Calculated properties

formula, space group, system, method, remark, result, lab value
tetragonal Ca5Cd intermetallic, P4/mmm, -, DFT (PBEsol), -, volume 36.0 A^3/atom, -
CaYPt2, P4/mmm, +0.75% uniaxial strain along [001], r2SCAN meta-GGA, without LO-TO splitting, highest Γ-point phonon frequency 230 1/cm, -
N, P42/mnm, at 3 GPa, HSE06+D3, -, lattice parameter c 4.824 Å; D_calc 1.492 g/cm3; mean nearest-neighbour distance 1.101 Å, "N2 (solid, Pa-3) at ambient pressure: density 1.026 g/cm³ (solid at low temperature)"
trigonal Ga3AlN3As, P3m1, -, PET-OMat-S (machine-learned potential), -, min. optical phonon freq. at Γ (imag. as negative) 76.92 1/cm, -